When rhombohedral B₅AlN₄P₂ [R3] is calculated with rSCAN, the hole effective mass (harmonic mean over directions) is 0.804 mₑ.

When triclinic C₁₆H₁₆N₂S₄ [P-1] is calculated with r2SCAN+D3(BJ)-ATM (remark: doubtful), the electron band mass is 4.19 mₑ.

When triclinic C₂₀H₁₆Br₂ [P-1] ((001) in-plane biaxial strain of +1.6%, no out-of-plane cell relaxation) is calculated with DSH, the computed band gap is 5.70 eV.

When ε-Ti₂N (-2.4% equibiaxial strain in (100)) is calculated with PBEsol, the strain energy per atom is 14.93 meV per atom and the ⟨σ∥⟩ (tension positive) is -8.260 GPa.